crystal, symmetry, theory, result
K2MgPb, Cmcm, r2SCAN meta-GGA, calculated direct gap E_g^dir 0.34 eV
O5SnW, Pnna, r2SCAN+rVV10, calculated direct gap E_g^dir 2.48 eV
Ge3MoN4, P6_3, r2SCAN meta-GGA, calculated direct gap E_g^dir 1.35 eV
B4Fe3InO16Pb4, P-1, r2SCAN+U+rVV10, calculated direct gap E_g^dir 2.53 eV
Al2F10O24P8Zr3, P-1, HSE06 hybrid DFT, calculated direct gap E_g^dir 6.31 eV
GeH6MgO6, R-3, HSE06+D3, calculated direct gap E_g^dir 6.99 eV; density 3.23 g cm⁻³; formation energy ΔE_cp relative to the most competing phases -4 meV per atom
Cu2GeO4, I4_1/a, HSE06+D3, calculated direct gap E_g^dir 3.61 eV; density 5.48 g cm⁻³; formation energy ΔE_cp relative to the most competing phases 128 meV per atom
SiS2, P21/c, HSE06 hybrid DFT, calculated direct gap E_g^dir 4.29 eV